Simulation summary

## gas-phase dissociative electron attachment e⁻ + MoO(NMe2)2 → Mo(NMe2)2 + O⁻
B2GP-PLYP-D3(BJ)//ωB97X-D3(BJ) results
remark: not checked against measurements
thermodynamic threshold energy at 0 K: 5.71 eV

## gas-phase dissociative electron attachment e⁻ + NbEtCl4 → NbEtCl3⁻ + Cl
B2GP-PLYP-D3(BJ)//ωB97X-D3(BJ) results
remark: not checked against measurements
thermodynamic threshold energy at 0 K: 1.34 eV

## dissociation of an isolated WCl2Br2 molecule into WClBr2 and Cl⁻ upon capture of a free electron
CCSD(T)//ωB97X-D3(BJ) results
remark: not checked against measurements
thermodynamic threshold energy at 0 K: 0.25 eV

## gas-phase dissociative ionization e⁻ + MnCp → Mn + Cp⁺ + 2 e⁻
CCSD(T)//ωB97X-D3(BJ) results
remark: not checked against measurements
thermodynamic threshold energy at 0 K: 10.93 eV

## the gas-phase dissociative ionization e⁻ + SnCp(OH) → Sn(OH) + Cp⁺ + 2 e⁻
ωB97M-V//ωB97X-D3(BJ) results
remark: not checked against measurements
thermodynamic threshold energy at 0 K: 10.96 eV

## gas-phase ion-pair formation e⁻ + SiH(NMe2) → Si(NMe2)⁺ + H⁻ + e⁻
PBE0-D3(BJ)//ωB97X-D3(BJ) results
remark: not checked against measurements
thermodynamic threshold energy at 0 K: 9.00 eV

## the gas-phase ion-pair formation e⁻ + iPrCpH → C5H5⁻ (SMILES [C]1=CC=CC1) + iPr⁺ + e⁻, parent molecule: 1-isopropylcyclopentadiene
PBE0-D3(BJ)//ωB97X-D3(BJ) results
remark: not checked against measurements
thermodynamic threshold energy at 0 K: 10.60 eV

## BrF3⁻ + F dissociation channel of electron attachment to an isolated BrF4 molecule
r²SCAN-D4//ωB97X-D3(BJ) results
remark: not checked against measurements
thermodynamic threshold energy at 0 K: -1.84 eV

## process e⁻ + B(SiH3)Cl2 → BCl2 + SiH3⁻ (dissociative attachment, gas phase)
ωB97M-V//ωB97X-D3(BJ) results
remark: not checked against measurements
thermodynamic threshold energy at 0 K: 2.30 eV

## RuH2(CO)⁻ + CO channel of dissociative attachment to RuH2(CO)2 in the gas phase
r²SCAN-D4//ωB97X-D3(BJ) results
remark: not checked against measurements
thermodynamic threshold energy at 0 K: 0.88 eV

## the gas-phase dissociative ionization e⁻ + NiF(OH) → Ni(OH) + F⁺ + 2 e⁻
PBE0-D3(BJ)//ωB97X-D3(BJ) results
remark: not checked against measurements
thermodynamic threshold energy at 0 K: 22.49 eV

## the gas-phase dissociative electron attachment e⁻ + PMe2(OtBu) → PMe(OtBu) + CH3⁻
PBE0-D3(BJ)//ωB97X-D3(BJ) results
remark: not checked against measurements
thermodynamic threshold energy at 0 K: 3.02 eV

## YFCl⁻ + Cl dissociation channel of electron attachment to an isolated YFCl2 molecule
PBE0-D3(BJ)//ωB97X-D3(BJ) results
remark: not checked against measurements
thermodynamic threshold energy at 0 K: 4.00 eV

## the gas-phase dissociative ionization e⁻ + CBr2I → CBrI⁺ + Br + 2 e⁻
CCSD(T)//ωB97X-D3(BJ) results
remark: not checked against measurements
thermodynamic threshold energy at 0 K: 10.77 eV

## Zn(NiPr2)⁻ + H dissociation channel of electron attachment to an isolated ZnH(NiPr2) molecule
ωB97M-V//ωB97X-D3(BJ) results
remark: not checked against measurements
thermodynamic threshold energy at 0 K: 2.23 eV

## gas-phase dissociative electron attachment e⁻ + C6H5Br → Ph + Br⁻, parent molecule: bromobenzene
CCSD(T)//ωB97X-D3(BJ) results
remark: not checked against measurements
thermodynamic threshold energy at 0 K: 0.21 eV